First-principles data

fcc Rh(111) / D022 Al3Nb(112) junction, listed from the bottom up, matched at 13:3 surface cells, strained by up to 2.4%, each crystal's close-packed rows turned from the last one's by 21° by DFT (PBEsol) (remark: the same calculation in r2SCAN missed its lab check; an idealized interface) => interfacial work of adhesion, Al3Nb overlayer on Rh 4.43 J m⁻²
MnP-type NiSi(010) / 4 atomic planes of bcc Ta(110) / MnP-type NiSi(010) junction, listed from the bottom up, matched at 3:11:3 surface cells, strained by up to 1.1%, each crystal's close-packed rows turned from the last one's by 7° then 7° by DFT (r2SCAN) (remark: this method missed its lab check; an idealized interface; a lower structure may exist) => Wa(Ta/top NiSi) 4.23 J m⁻²
ZrN(001)/Rh(111) (rock-salt/fcc) heterostructure, listed from the bottom up, matched at 3:5 surface cells, strained by up to 1.2%, each crystal's close-packed rows turned from the last one's by 14° by DFT (r2SCAN) (remark: this method missed its lab check; an idealized interface; it has moments that may be an artifact) => work of adhesion between ZrN (bottom) and Rh (top) 2.89 J m⁻²
fcc Cu(111) / Ca-terminated CrB-type CaSi(010) junction, listed from the bottom up, matched at 6:2 surface cells, strained by up to 1.9%, close-packed rows parallel by DFT (r2SCAN) (remark: this method missed its lab check; an idealized interface; a lower structure may exist) => interfacial work of adhesion, CaSi overlayer on Cu 1.40 J m⁻²
C40 VSi2(0001) / 7 atomic planes of N-terminated rock-salt TiN(111) / C40 VSi2(0001) junction, listed from the bottom up, matched at 3:7:3 surface cells, strained by up to 0.6%, each crystal's close-packed rows turned from the last one's by 18° then 18° by DFT (PBEsol) (remark: the same calculation in r2SCAN missed its lab check; an idealized interface; a lower structure may exist) => adhesion work between TiN and the top VSi2 3.35 J m⁻²
the fcc Cu(111) / Sc-terminated C15 Al2Sc(111) junction, listed from the bottom up, matched at 4:1 surface cells, strained by up to 2.8%, close-packed rows parallel by RPBE (remark: the same calculation in r2SCAN missed its lab check; an idealized interface) => interfacial work of adhesion, Al2Sc overlayer on Cu 2.40 J m⁻²
fcc Cu(111) / Al-terminated θ-CuAl2(110) junction, listed from the bottom up, matched at 4:1 surface cells, strained by up to 2.7%, each crystal's close-packed rows turned from the last one's by 28° by DFT (r2SCAN) (remark: this method missed its lab check; an idealized interface) => interfacial work of adhesion, CuAl2 overlayer on Cu 2.43 J m⁻²
Ta-terminated rock-salt TaN(111) / Si-terminated fluorite CoSi2(111) junction, listed from the bottom up, matched at 13:9 surface cells, strained by up to 0.3%, each crystal's close-packed rows turned from the last one's by 14° by DFT (r2SCAN) (remark: this method missed its lab check; an idealized interface) => interfacial work of adhesion between the TaN underlayer and the CoSi2 overlayer 4.01 J m⁻²